First-principles data

Compound; Symmetry; Functional; Formation energy from the elements [eV/atom]; observed
Cu5O4; P-1; HSE06; -0.57; -
HgMg2O3; No. 194; r2SCAN+rVV10; -2.15; -
Au2O4Sr3; No. 62; r2SCAN; -2.05; -
MgS4Sc2; No. 55; r2SCAN; -1.92; -
Au2SiTe5W; No. 2; r2SCAN+rVV10; -0.02; -
S4Si3; No. 119; r2SCAN+rVV10; -0.54; -
Br6CaCd2; No. 162; r2SCAN; -1.45; -
Co3In2P4; I4/mmm; r2SCAN+rVV10; -0.09; -
AsCoCuO5; No. 2; r2SCAN+U+rVV10; -1.18; -
Bi3Th4PaO15; R3m; r2SCAN; -3.15; -
Ag5Bi3Sr; No. 62; r2SCAN; -0.13; -
Ag2NbS4Ti; No. 14; r2SCAN+rVV10; -1.03; -
pyrite-type P2Pt; -; r2SCAN+rVV10; -0.80; -
fcc Fe; No. 225; r2SCAN; 0.10; -
Ga2Pt2Te5; No. 156; r2SCAN+rVV10; -0.37; -
O2SrY; No. 227; r2SCAN; -2.99; -
beta-cristobalite O2Si; No. 122; PBE0; -2.94; O2Si (phase not stated): formation enthalpy = -911 kJ/mol, or -3.15 eV/atom (298 K, crystalline)
Ge2O6Te; No. 8; r2SCAN; -1.47; -
BiMnO3; No. 11; r2SCAN+U; -1.70; -
TiSi3; Cmcm; r2SCAN; -0.34; -
BiCu2InTe4; No. 1; r2SCAN+rVV10; -0.24; -
B6OS6; No. 164; r2SCAN+rVV10; -0.74; -
PbSe3; No. 113; r2SCAN; -0.22; -
ScIr3B2; P6/mmm; r2SCAN; -0.69; -
OsW; No. 51; r2SCAN; 0.12; -
NbSn2Ti; No. 191; r2SCAN; -0.20; -
Mo2N4Zn3; No. 156; r2SCAN; -0.37; -
La4O5; No. 164; r2SCAN+rVV10; -3.42; -
GaO6Sc3; No. 148; r2SCAN+U; -3.49; -
TiCoZnSb2; Pm; r2SCAN+rVV10; -0.36; -
ScSn3Bi5; P4/nmm; r2SCAN+rVV10; -0.12; -
BiIrSe5Y; No. 6; r2SCAN+rVV10; -0.92; -